low-density amorphous structure of InGaZnO$_{4}$ at 5.24 grams per cubic centimetre, O atom (bonded to 2 In, 1 Ga and 1 Zn; 3.38 Å from the defect) at an O vacancy holding one H (charge +1; as H on metal; the missing O was bonded to 1 Ga and 2 Zn; nearest metals Ga at 1.6 Å, Zn at 2.0 Å, Zn at 2.1 Å, Zn at 3.4 Å and Ga at 3.6 Å)
functional: HSE06 on r2SCAN geometries
remark: such values missed their lab check; a learned potential made the glass; the sign means little, as η is near 1
C_Q(¹⁷O): 2.26 MHz